DFT results

compound  symmetry  system  method  remark  result
tetragonal Al<sub>3</sub>CuLa  No. 107  r2SCAN structure  PBEsol + Boltzmann transport with a constant relaxation time  the same calculation in r2SCAN missed its lab check on Hall coefficients for a constant mean free path  ordinary low-field Hall coefficient R<sub>H</sub> for B ∥ a at 295 K (negative for electrons) 1.53 ×10⁻¹⁰ m³/C; ordinary part of the weak-field Hall coefficient at 295 K for H//c (R<sub>H</sub> < 0 if electron-like) 0.611 ×10⁻¹⁰ m³/C; orientationally averaged weak-field ordinary Hall coefficient at 295 K 1.23 ×10⁻¹⁰ m³/C
cadmium–bismuth neutral-atom pair in isolation  -  lowest electronic state found, spin-unrestricted  scalar-relativistic r²SCAN  -  number of unpaired electrons (n<sub>α</sub> − n<sub>β</sub>) at r = 1 Å 1; number of unpaired electrons (n<sub>α</sub> − n<sub>β</sub>) at r = 1.1 Å 1; number of unpaired electrons (n<sub>α</sub> − n<sub>β</sub>) at r = 1.2 Å 1; number of unpaired electrons (n<sub>α</sub> − n<sub>β</sub>) at r = 1.3 Å 1; number of unpaired electrons (n<sub>α</sub> − n<sub>β</sub>) at r = 1.4 Å 1; number of unpaired electrons (n<sub>α</sub> − n<sub>β</sub>) at r = 1.5 Å 1
dissociation of adsorbed HCOOH into adsorbed HCOO and H on C-precovered Rh(111) (4.0 C atoms per nm²)  -  1.01 nm² cell  r²SCAN+rVV10//rev-vdW-DF2  the same calculation in rev-vdW-DF2 missed its lab check on clean surfaces' barriers; the slab's lower magnetic state isn't used  activation energy (E<sub>a</sub>) relative to the adsorbed reactant state 0.70 eV; reverse barrier referenced to the products adsorbed separately 1.04 eV
B solute atom at the [1-10]-axis Σ3 symmetric tilt CSL boundary on the (112) plane of bcc Mo  -  one solute atom per 0.73 nm²  DFT-PBEsol  only its sign in r2SCAN was checked against measurements  change in ideal work of separation per segregant atom, Rice-Wang thermodynamic model, segregant remaining at its as-fractured site (negative if embrittling) -0.46 eV
W (110), bare  -  reaction HfCp(NMe2)3 → C11H22HfN3* + H* (by C-H scission; HfCp(NMe2)3 = (cyclopentadienyl)tris(dimethylamido)hafnium) at a full inhibitor layer of trimethoxy(phenyl)silane (bound by SiPh(OMe)3 → SiC9H13O3* + ½ H2; 1.3 per nm²), 1.48 nm² cell  rev-vdW-DF2//r²SCAN+rVV10  not checked against measurements; other bonds change too  reaction energy with the products still adsorbed, referenced to the separated reactants -1.38 eV
tetragonal CoGa<sub>5</sub>Y  No. 123  r2SCAN structure  hybrid DFT (HSE06)  -  average Fermi velocity 9.12 ×10⁵ m/s
polar orthorhombic (Pca21) HfO2 with Sr on 6.25% of the cation sites and compensating vacancies on 3.12% of the O sites, with the dopants filling adjacent cation planes in turn, normal to the polar phase's c axis  -  stress-free, Hf30Sr2O62 cell, single domain, axis 1 the long one and 3 along the polarization as counted from fluorite  DFT-PBEsol  not checked against measurements  piezoelectric stress coefficient e<sub>33</sub> -1.20 C/m2; piezoelectric stress coefficient e<sub>31</sub> -1.13 C/m2; piezoelectric stress coefficient e<sub>32</sub> -1.99 C/m2; piezoelectric stress coefficient e<sub>15</sub> -0.14 C/m2; piezoelectric stress coefficient e<sub>24</sub> 0.57 C/m2
CH<sub>3</sub>C(O)C(CH)CH<sub>2</sub>* + O* → CH<sub>2</sub>C(CH)C(CH<sub>2</sub>)O* + OH* on Ru(10-11)  -  -  optB88-vdW//rev-vdW-DF2  the same calculation in rev-vdW-DF2 missed its lab check; the barrier may be too low, as DFT didn't follow the whole path  reaction barrier referenced to the separately adsorbed reactants 1.28 eV
B1-phase GaN with Sc occupying 16.7% of cation sites  -  stress-free, one quasi-random Ga40Sc8N48 cell  DFT (r2SCAN)  -  a 4.272 angstrom
disordered RuO2 layer on Ru(0001), with 3.8 OH per nm² (a model of ruthenium's native oxide)  -  MoOF4 adsorbed, 1.57 nm² cell  r²SCAN+rVV10  not checked against measurements; a structure isn't fully relaxed; one patch of a glass that a learned potential made; the reference surface relaxed to a lower form  molecular ΔE<sub>ads</sub> (negative for binding) -2.18 eV
an O vacancy holding one H in amorphous In-Zn oxide (In:Zn = 5:1)  -  -  DFT (r2SCAN)  a learned potential made the glass; not checked against measurements  SD over sites of the vacancy-filling reaction energy per H atom, H<sub>2</sub> gas as source, charge +2 before and +1 after filling, E<sub>F</sub> = E<sub>CBM</sub> 0.51 eV; SD over sites of the vacancy-filling reaction energy per H atom, H<sub>2</sub> gas as source, charge 0 before and +1 after filling, E<sub>F</sub> = E<sub>CBM</sub> 0.58 eV
cleavage of the Si–O bond in Si(CH<sub>3</sub>)<sub>3</sub>-OSiH<sub>3</sub>, a molecular model of low-k organosilicate glass, by aqueous HF + H<sub>3</sub>O⁺  -  3 further explicit waters, etchant at 1 mol/L, its parts already together, direct path with no adduct  DLPNO-CCSD(T)/CBS//B3LYP-D4 plus ωB97M-V/SMD solvation  this method missed its lab check; the change with temperature is unreliable  base-10 logarithm of the per-bond Eyring rate in s⁻¹ at 80 °C and a pre-associated etchant concentration of 1 mol L⁻¹ -1.6
amorphous InGaZnO4 with 6.9 OH per nm²  -  Cl atom (bonded to Zn of the surface; accepting an H bond from O) of reacted GaCl3 (split into Cl2Ga (on O) and Cl (on Zn)), coverage 0.86 per nm²  r²SCAN on r²SCAN+rVV10 geometries  one small patch, and a learned potential made the glass; the surface is metastable, as it has a lower form; other products may be lower  Cl Bader charge (ground state) -0.67 e; net Bader charge of the core-ionized chlorine atom, core-hole charge included 0.04 e; Bader electrons gained by the adsorbate upon core-hole creation (overestimates the charge transfer) 0.25
a stack of amorphous HfO2 between TiN(001) electrodes with 5.2 more O per nm²  -  interface 2  DFT (r2SCAN)  one small model of the interface  N–Hf bond density at the electrode/oxide interface 3.4 per nm²; avg. N-Hf bond length, electrode-to-dielectric bonds 2.70 angstrom; Ti–O bond density at the electrode/oxide interface 13.7 per nm²; avg. Ti-O bond length, electrode-to-dielectric bonds 1.89 angstrom
[AlF<sub>4</sub>(H<sub>2</sub>O)<sub>2</sub>]⁻ in aqueous solution  -  octahedral, singlet  ωB97M-V/SMD//B3LYP-D4 with no outer waters  -  Al partial atomic charge (IAO) 1.53 e; mean IAO partial charge on the F ligands -0.71 e; average intrinsic atomic orbital (IAO) charge per coordinated water molecule 0.16 e; q<sub>IAO</sub>(most positive H) 0.431 e
ion-pair production in the gas phase (e + PHF → PH⁺ + F⁻ + e)  -  -  B2GP-PLYP-D3(BJ)//ωB97X-D3(BJ)  not checked against measurements  thermodynamic threshold energy at 0 K 11.34 eV